* amorphous InGaZnO₄ with a low mass density of 5.53 g cm⁻³, Ga atom (bonded to 4 O; 3.04 Å from the defect) at an O vacancy (charge +2; the missing O was bonded to 1 Ga and 2 Zn; nearest metals Zn at 2.3 Å, Ga at 2.3 Å, Ga at 3.0 Å, Zn at 3.2 Å and Ga at 3.8 Å): r²SCAN (remark: such values missed their lab check; a learned potential made the glass; includes a lasting rearrangement of the glass) gallium-71 quadrupolar coupling C_Q -12.3 MHz, electric-field-gradient (EFG) asymmetry η 0.82
* Ga₂O₃ (amorphous), Ga atom (bonded to 5 O; 3.72 Å from the defect) at interstitial H (charge -1; as H on metal; nearest metals Ga at 1.6 Å, Ga at 2.0 Å, Ga at 2.7 Å, Ga at 2.8 Å and Ga at 3.2 Å): LAK on r²SCAN geometries (remark: such values missed their lab check; a learned potential made the glass; usually not the lowest form at this charge) gallium-71 quadrupolar coupling C_Q -9.2 MHz
* amorphous InGaZnO_x (In/Ga/Zn molar ratio 2/1/2), Ga atom (bonded to 5 O; 3.50 Å from the defect) at interstitial H (charge -1; as H on metal; nearest metals Zn at 1.8 Å, In at 1.8 Å, Zn at 3.0 Å, Ga at 3.0 Å and In at 3.0 Å): r²SCAN (remark: such values missed their lab check; a learned potential made the glass; usually not the lowest form at this charge; includes a lasting rearrangement of the glass) gallium-71 quadrupolar coupling C_Q 10.7 MHz, electric-field-gradient (EFG) asymmetry η 0.17
* amorphous indium gallium oxide with an atomic In:Ga ratio of 1:5, Ga atom (neighbours O at 1.88, 1.88 and 1.90 Å; H at 1.53 Å; nearest metal Ga at 2.93 Å; 1.53 Å from the defect) at interstitial H (charge -1; as H on metal; nearest metals Ga at 1.5 Å, Ga at 2.8 Å, Ga at 3.1 Å, Ga at 3.3 Å and In at 3.4 Å): r²SCAN (remark: such values missed their lab check; a learned potential made the glass; usually not the lowest form at this charge) gallium-71 quadrupolar coupling C_Q -27.2 MHz, electric-field-gradient (EFG) asymmetry η 0.64
* amorphous In-Ga-Zn oxide (In:Ga:Zn = 1:2:1), Ga atom (bonded to 4 O at 1.78 to 1.94 Å), defect-free, quenched sample 1: r²SCAN with semicore states (remark: such values missed their lab check; a learned potential made the glass) gallium-71 quadrupolar coupling C_Q 24.2 MHz
* amorphous InGaZnO_x (In/Ga/Zn molar ratio 1/3/2), Ga atom (bonded to 5 O; 3.94 Å from the defect) at an O vacancy holding one H (charge -1; as H on metal; the missing O was bonded to 2 In, 1 Ga and 1 Zn; nearest metals Ga at 1.8 Å, In at 1.9 Å, Zn at 2.6 Å, In at 3.0 Å and Ga at 3.6 Å): r²SCAN (remark: such values missed their lab check; a learned potential made the glass; it may ionize in a larger cell; metals trap two of the electrons, and in HSE06 such forms are almost never as stable as charge +1) gallium-71 quadrupolar coupling C_Q 10.1 MHz, electric-field-gradient (EFG) asymmetry η 0.78
* amorphous InGaZnO_x (In/Ga/Zn molar ratio 2/3/1), Ga atom (bonded to 4 O; 3.72 Å from the defect) at interstitial H (charge -1; as H on metal; nearest metals Ga at 1.6 Å, Zn at 1.7 Å, Ga at 2.5 Å, Ga at 3.0 Å and In at 3.0 Å): r²SCAN (remark: such values missed their lab check; a learned potential made the glass; usually not the lowest form at this charge; includes a lasting rearrangement of the glass) gallium-71 quadrupolar coupling C_Q 16.9 MHz, electric-field-gradient (EFG) asymmetry η 0.63